Calculations on a slab model of the monoclinic ZrO2 (-111) surface (P21/c, free-standing, 6 cation layers) (bare, doped with 1 Be for Zr and 1 O vacancy per 44 Å² cell, dopants in the outermost cation layer) with r2SCAN+rVV10 (remark: not checked against measurements) yield a Be incorporation energy per Be (wurtzite BeO in, monoclinic ZrO2 out) of 1.117 eV per Be and a dopant-induced shift in the vacuum-level step ΔE_vac (dopant side minus far side) of 0.25 eV. With r2SCAN meta-GGA, we obtain for carbon interstitial at the 90° Shockley partial in carbon (C) (Fd-3m, cubic) (Burgers vector 1/6⟨112⟩, line along ⟨110⟩, glide plane (111), core structure: glide set, with the double-period reconstruction, one defect per 10.1 Å of line) (remark: this method missed its lab check in Si) a defect–dislocation interaction energy, attraction counted as positive, Fermi energy 0.01 eV above the valence band edge of 7.56 eV and a defect–dislocation interaction energy, attraction counted as positive, Fermi energy 3.88 eV above the valence band edge of 8.23 eV. Calculations on the reaction Sc(OCH3)3* + 3 H* (on O) → Sc vacancy holding 3 H + Sc(OCH3)3(g) at a top Sc atom (originally bonded to 5 O) on clean Sc2O3(111) surface of the bixbyite phase (1.67 nm² cell) with RPBE//r2SCAN+rVV10 (remark: not checked against measurements) yield an energy to desorb the etch product of 3.13 eV. With G0W0@ωB97X-D3(BJ)//ωB97X-D3(BJ), we obtain for gaseous SnCl4(py) (name: tetrachloro(pyridine)tin) (remark: not checked against measurements) an IE of occupied level 8, numbered from the top with degenerate levels merged of 13.2 eV, an IE of occupied level 9, numbered from the top with degenerate levels merged of 13.5 eV, an IE of occupied level 10, numbered from the top with degenerate levels merged of 14.2 eV, an IE of occupied level 11, numbered from the top with degenerate levels merged of 15.1 eV, an IE of occupied level 12, numbered from the top with degenerate levels merged of 15.4 eV and an IE of occupied level 13, numbered from the top with degenerate levels merged of 16.1 eV. Calculations on the Y(Zr)–Ti(Hf) pair in ordered Hf0.5Zr0.5O2 (Pc, monoclinic) (polar orthorhombic phase, Hf and Zr in alternate (001) planes, charge -1, atom: Ti with 7 O at 1.87 to 2.43 Å, part of the defect) with PBEsol ΔSCF on r2SCAN geometries (remark: such values missed their lab check, which had only other elements) yield a Ti 2p BE shift referenced to the titanium-on-hafnium defect with charge 0 of -0.25 eV. Calculations on a C atom (in C5H5Mg; bonded to H, 2 C and Mg; one of 5 alike) of the adsorbed product of the step Ge-H* + MgCp2 → Ge-Mg(C5H5)* + CpH on Ge(100)-(2×1) with two H atoms per dimer, one at each end (coverage 0.78 per nm²) with r2SCAN ΔSCF on r2SCAN+rVV10 geometries (remark: not checked against measurements; the product may have lower forms) yield a C 1s binding energy minus that of C bonded to H, 2 C and Mg in gaseous MgCp2 of -0.46 eV, a ΔEIS(C 1s) vs. C bonded to H, 2 C and Mg in gaseous MgCp2 of 0.73 eV and a CLS_FS of C 1s with respect to C bonded to H, 2 C and Mg in gaseous MgCp2 of -1.19 eV. Calculations on Ta on the Cu site at the CSL interface between Al-terminated θ-CuAl2(001) and O-terminated α-quartz SiO2(0001) (one solute atom per 1.08 nm², matched at 3:5 surface cells, rotated by 15°, SiO2 strained by 3.5% and -0.4%) with DFT (PBEsol) (remark: not checked against measurements; an idealized interface, with no sites tried inside the SiO2; the partner has distorted) yield an E_seg,min (from a substitutional site in bulk CuAl2, negative if bound) of -1.01 eV. Calculations on the reaction MoCl4* → MoCl3* + Cl* on Si-terminated Mo3Si(110) precovered with 7.4 Cl per nm² (1.35 nm² cell) with optB88-vdW//rev-vdW-DF2 (remark: the same calculation in rev-vdW-DF2 missed its lab check on clean surfaces' barriers; the layer rearranges into a higher form than its reference, and a lower one may exist) yield an activation barrier relative to the adsorbed reactant of 0.27 eV and a change in apparent activation energy relative to the clean surface, both measured from the gas phase of 2.85 eV. Calculations on the recoil ejection of WO2 from the surface of initially bare W(110), then modified (added O: 4.7 per nm²) (kick along the outward normal to the group WO2 as a whole with ligands that it shared with its neighbours, which has 10 W-W and 4 O-W bonds to the surface and whose W lies 1.15 Å below the highest atom, 0.85 nm² cell at 0 K, one trajectory after a recoil of 14.04 eV) with r2SCAN molecular dynamics yield an ejection angle from the surface normal as the W clears the surface of 51 °, an E∥ of W as it clears the surface of 0.49 eV, an instantaneous kinetic energy of the substrate atoms as the W breaks clear of 1.59 eV and a largest slab-atom displacement at the moment the ejected W comes clear of 0.88 angstrom. With HSE06 on r2SCAN geometries, we obtain for an In atom (bonded to 6 O; to 5 O without the defect; 3.21 Å from the defect) at an O vacancy (charge 0; the missing O was bonded to 3 Ga; nearest metals Ga at 1.4 Å, Ga at 1.6 Å, Ga at 2.3 Å, In at 3.2 Å and In at 3.7 Å) in a-InGaO (In:Ga = 1:2) (remark: such values missed their lab check, which had only other elements; a learned potential made the glass; includes a lasting rearrangement of the glass) a ¹¹⁵In nuclear quadrupole coupling constant (C_Q) of -288 MHz. Calculations on the fourth transition state in the aqueous cleavage of the Si-O bond of Si-OH at a bridgehead of the cage Si(OSiH2O)3SiH (a cluster model of SiO2) by water (3 further explicit waters, in pure water, associative path; at this point: Si-O breaks) with ωB97M-V/SMD//B3LYP-D4 yield a Wiberg index of the scissile Si–O bond to the leaving group of 0.27, a central Si atomic charge (IAO) of 1.88 e and a charge of the departing O atom in the intrinsic atomic orbital basis of -0.74 e. With HSE06 ΔSCF on r2SCAN+rVV10 geometries, we obtain for a C atom (bonded to H and 2 C; one of 3 alike) of intact adsorbed pyridine on bare monoclinic HfO2(-111) (coverage 0.76 per nm²) (remark: not checked against measurements) a C 1s core-level shift with respect to C with H and 2 C neighbors in free pyridine, mean over 3 such atoms of 0.13 eV. With DD-PBE0 on HSE06 geometries, we obtain for C on Si's site next to Ti on Si's site in beta-Si3N4 (P63/m) (charge -1, spin 1/2, about Cs symmetry, nucleus: Ti with 5 N at 1.93 to 2.42 Å, part of the defect and with the most spin) (remark: transition-metal guests' couplings missed their lab check; much of the isotropic part may be the PAW potential's error; the orbital term is left out, and may be large) a ⁴⁷Ti isotropic hyperfine coupling constant of 37.8 MHz. With harmonic transition-state theory on RPBE//rev-vdW-DF2, we obtain for ring opening of adsorbed cyclo[C(CHCH)CCCHCH] to adsorbed CHCHCCHCHCC on Al-terminated NiAl(100) a log10(k1/s⁻¹), forward step, T = 200 °C of -8.3, a log10(k1/s⁻¹), forward step, T = 300 °C of -4.6, a log10(k1/s⁻¹), forward step, T = 400 °C of -1.9 and a log₁₀ of the backward rate constant kb (s⁻¹) at 300 °C of 1.0. With PBE0-D3(BJ) on r2SCAN+rVV10 geometries, we obtain for the reaction Sn-O + NH3 → Sn-NH2 + H-O of one molecule with one Sn-O bond in amorphous phase of SnO2 (at one 2.05 Å bond picked for a low transition state, with the attacked Sn bonded to 5 O, and the leaving O to 3 Sn at angles of 106° and 126° to the bond) (remark: the same calculation in r2SCAN+rVV10 missed its lab check on reaction energies; a learned potential made the glass; other bonds change too; the search is unsure in glasses with a metal; the attacked bond doesn't fully break) a reaction energy ΔE referenced to the isolated molecule and the bare glass, negative if favorable of -0.27 eV. With HSE06 on r2SCAN geometries, we obtain for an O atom (bonded to 2 In and 2 Zn; 3.95 Å from the defect) at an O vacancy (charge +2; the missing O was bonded to 3 In and 1 Zn; nearest metals In at 2.0 Å, Zn at 2.2 Å, In at 2.4 Å, In at 2.5 Å and In at 3.5 Å) in a-InZnO (In:Zn = 1:1) (remark: such values missed their lab check; a learned potential made the glass) a C_Q(¹⁷O) of 3.61 MHz. Calculations on a ferroelectric Pca2_1 HfO2(001) film sandwiched between W(110) electrodes under short-circuit conditions (8 cation planes thick, bcc W strained to fit the film, abrupt single-domain model, polarization counted from cubic fluorite, with 1/2 N added for each outermost cation at its top interface, polarized away from the top interface) with r2SCAN+rVV10 (remark: the same calculation in HSE06 missed its lab check) yield a Schottky barrier for electrons ΦBn (P away from the contact) of 1.97 eV, an electron barrier height for polarization directed toward the interface of 2.37 eV, a hole Schottky barrier height with polarization pointing away from the interface of 3.01 eV and a p-type SBH (polarization into the interface) of 2.62 eV. With PBEsol on rescaled r2SCAN geometries, we obtain for tantalum nitride (TaN) (Fm-3m, cubic) a bulk DOS at the Fermi level of 0.391 states/(eV atom). With G0W0@ωB97X-D3(BJ)//ωB97X-D3(BJ), we obtain for gaseous InMe2(OSiH3) (name: dimethyl(siloxo)indium) (remark: not checked against measurements) an IE of occupied level 14, numbered from the top with degenerate levels merged of 28.8 eV. Calculations on the bond-cleaving attack of HF, accompanied by H3PO4, on the Si–N bond of the Si3N4 cluster model Si(NH2)(OH)2-N(SiH3)2 in water (3 further explicit waters, etchant at 1 mol/L, its parts already together, associative path) with PBE0-D3(BJ)/SMD//B3LYP-D4 (remark: this method missed its lab check) yield a relative Gibbs energy of the pre-reactive complex (25 °C, separated reactants as zero) of -23.8 kJ/mol, a G_rel of the Si–F bond-forming, H-transfer transition state TS1 (25 °C, zero at separated reactants) of -0.7 kJ/mol, a G_rel of the 1st intermediate (adduct, T = 25 °C, referenced to separated reactants) of -30.2 kJ/mol, a ΔG(separated reactants → TS2) at 25 °C (H transfer) of -20.2 kJ/mol, a free energy of intermediate 2 (an adduct) with respect to the isolated reactants at 25 °C of -22.7 kJ/mol and a Gibbs free energy of TS3 (Si-N bond cleavage) relative to the separated reactants at 25 °C of -5.7 kJ/mol. With PBEsol at r2SCAN's lattice, we obtain for the Sr(La)–Al(La) pair in hexagonal lanthanum oxide (charge -1, C1 but nearly Cs symmetry, local vibrational mode: the 3rd highest of 4) (remark: its lab check passed, but had no case like this) a harmonic frequency of 637 1/cm. With ωB97X-D3(BJ), we obtain for ReF6 + SiH(CH3)3 → ReHF5 + SiF(CH3)3 (gas-phase ligand exchange) a reaction entropy ΔSr (298 K, 1 bar) of 23.4 J/(mol K) and a ΔZPE of reaction of 2.7 kJ/mol. Calculations on NH3* on CsCl-structured RuSi(110), Ru/Si-terminated, precovered with 10.3 Si nm⁻² (0.97 nm² cell) with optB88-vdW//rev-vdW-DF2 (remark: the same calculation in rev-vdW-DF2 missed its lab check on clean surfaces) yield an E_ads (negative if bound) of -0.82 eV and a ΔΔE_ads vs. clean surface (positive = weaker binding) of 0.15 eV. With r2SCAN meta-GGA, we obtain for the recoil ejection of H from the surface of silicon (100) (clean p(2×2) asymmetric-dimer starting surface, HBr uptake 5.1 nm⁻²) (kick along the outward normal to the H atom, which has 1 H-Si bond to the surface and lies 1.07 Å below the highest atom, 1.18 nm² cell at 0 K) (remark: this method missed its lab check on differences between elements' cohesive energies) an unrelaxed removal energy of neutral H (all atoms fixed) of 3.58 eV.